- Ru4NiCu3Al8 [Amm2], biaxially strained by -1% in the (010) plane: r2SCAN volume 12.8 Å³ per atom
- LaBiS [P4/nmm]: mBEEF (remark: doubtful) reflectance at 589 nm 44.58 %, optical constant n at 589 nm 1.573, optical extinction coefficient at a wavelength of 589 nm 2.175